First-principles data

Compound  Method  Vertical distance across the interface [angstrom]
Sc(0001) in contact with NiSi(111)  r2SCAN+rVV10  1.48